Crystal & Space group & Theory & Remark & Computed electronic band gap [eV] \\
\hline
FHgO$_2$Se & #14 & DFT-HSE06 & - & 4.11 \\
CaB3C4N & P-6m2 & DFT-HSE06 & - & 1.90 \\
TbK$_2$RbCl$_6$ & R3 & DFT-HSE06 & 4f levels left out & 6.64 \\
CaHg2B6O12 & C2 & DFT-HSE06 & - & 5.02 \\